Calculated properties

* SrCa2Te3 (P-3m1): DFT-PBEsol conduction-band effective mass 0.33 m0
* IrRhZnAl (F-43m), -1.6% biaxial strain parallel to (110): DFT-PBEsol volume 13.0 A^3/atom
* Ba2Ag5BiSe2S4 (C2/m): DFT-PBEsol (remark: doubtful) direction-averaged optical dielectric constant 9.885, zero-frequency electronic refractive index (directional average) 3.144
* AgAsCO (P21/m): DFT (LDA) reciprocal of the direction-averaged inverse hole effective mass 0.328 m0, Voigt–Reuss–Hill shear modulus 7.09 GPa, Young's modulus E in the Hill approximation 18.38 GPa, Poisson's ratio (Voigt–Reuss–Hill average) 0.296
* ZrSn5O3 (P31m): PET-OMat-S (machine-learned potential) volume 23.5 A^3/atom
* CoCrF6 (R-3): DFT-PBEsol (remark: not the ground state) density of states N(E) averaged over approximately EF ± 0.2 eV 1.456 states/eV per atom, near-EF spin polarization 14.61 %, Voigt–Reuss–Hill shear modulus 35.60 GPa, Young's modulus E in the Hill approximation 76.27 GPa, C11 65.52 GPa, C12 -15.41 GPa
* CsAgCaTe2 (I-4m2): DFT-r2SCAN reciprocal of the direction-averaged inverse hole effective mass 0.968 m0
* Pb3ZnSe4 (I-42m): HISS computed band-gap energy 1.22 eV
* ε-TiO: DFT-HSE06 (remark: without LO-TO splitting) top zone-centre optical mode 605 cm-1
* CuAu-ordered CuInS2: PET-OMat-S (machine-learned potential) B0 65 GPa [experiment: CuInS2 (chalcopyrite, I-42d): bulk modulus 71.1 GPa]
* Cs2SrMnBr6 (P-3m1): r2SCANh total magnetic moment per atom 0.50 μB per atom
* B2 NiMn, +3% axial strain in the [111] direction: DFT-PBEsol total magnetic moment per atom 2.15 μB per atom
* AgAlS2 (P-4m2), at 1.5 GPa: DFT (LDA) total (electronic + ionic) dielectric constant 8.2
* Rb2LiRhF6 (Fm-3m): DFT-r2SCAN volume 13.9 A^3/atom
* TiSi2C3 (P63mc): SOGGA11 volume 11.2 A^3/atom
* MgCaO2 (R-3m), -0.8% biaxial strain parallel to (0001): DFT-r2SCAN strain energy per atom 1.398 meV atom⁻¹, mean in-plane stress σ∥ (positive = tensile) -2.471 GPa
* LaIrZn (P-6m2), +1.6% axial strain in the [1-100] direction: PET-MAD-S 1.6 (machine-learned potential) lowest zone-center optical phonon frequency (negative if imaginary) 55.66 cm-1
* AgHS (Aem2), +0.75% biaxial strain parallel to (100): DFT (LDA) (remark: doubtful: it relaxed to a cell whose proportions differ from the given one's by over 8%) volume 16.7 A^3/atom
* 15R-SiC: DFT-r2SCAN (remark: without LO-TO splitting) top zone-centre optical mode 945 cm-1 [experiment: highest zone-centre phonon 965 cm⁻¹ (15R, Raman)]
* HgO2 (Pa-3), pressurized to 5 GPa: BEEF-vdW (remark: without LO-TO splitting) top zone-centre optical mode 768 cm-1
* Ba2CuAuO4 (P4/mmm), -2% biaxial strain parallel to (100): DFT (LDA) total magnetic moment per atom 0.00 μB per atom
* SrZn2GaSi (I4mm), +2.4% strain along [100], no Poisson relaxation: DFT-r2SCAN (remark: without LO-TO splitting) top zone-centre optical mode 305 cm-1
* Pd6CuNiZn4 (I4/mmm): PBEsol+DMFT computed band-gap energy 0.00 eV
* chalcopyrite ZnSiN2: DFT-r2SCAN reciprocal of the direction-averaged inverse hole effective mass 1.183 m0
* RbNaBr2 (R-3m): DFT-r2SCAN ρ 3.345 g/cc, mean distance to the closest neighbouring atom 3.142 Å, lattice constant a 4.504 Å, unit cell dimension c 22.75 Å, average Na-site bond length (6 nearest neighbors) 3.058 Å
* ZnIn3PTe4 (P1): BEEF-vdW E_f -0.34 eV atom⁻¹
* Rb2KInI2Br2 (P2/m): LAK volume 43.8 A^3/atom
* Cu2Ga2Ge (P-3m1): DFT-r2SCAN ρ 7.269 g/cc, mean distance to the closest neighbouring atom 2.503 Å, lattice constant a 4.141 Å, average Cu-site bond length (11 nearest neighbors) 2.674 Å
* WPtNi (I4mm): optB86b-vdW density of states N(E) averaged over approximately EF ± 0.2 eV 0.900 states/eV per atom, ⟨vF⟩ 3.647 10⁵ m/s, directionally averaged bare plasma frequency 5.692 eV, basal-plane Drude plasma energy ħω_p 6.198 eV, ħω_p,c 4.514 eV, direction-averaged resistivity scaling figure of merit (ρ0λ) 7.328 10⁻¹⁶ Ω m²
* YScAgIn (F-43m): MGGAC density of states N(E) averaged over approximately EF ± 0.2 eV 0.682 states/eV per atom, ⟨vF⟩ 2.819 10⁵ m/s
* LiBa4CuC2O10 (I-42m), -0.75% axial strain in the [100] direction: DFT-PBEsol strain energy per atom 0.300 meV atom⁻¹, uniaxial tensile stress (negative in compression) -0.940 GPa
* GaB4P4Sb (I-4): LAK computed band-gap energy 1.53 eV